Computed values

We ran r2SCAN+rVV10 on a vacuum-separated Hf0.5Zr0.5O2 (101) slab containing 6 cation planes and constructed from the tetragonal structure (space group P42/nmc) (indexed on a 3.6 × 3.6 × 5.2 Å cell, Hf and Zr in alternate planes, bare, doped with 1 Ta for Hf and 1 N for O per 45 Å² cell, dopants in the outermost cation layer) (remark: not checked against measurements; the doped film is only metastable) and found that its shortest d(Ta–N) is 4.18 Å and its mean change of the bond vectors well away from the dopants is 0.04 Å.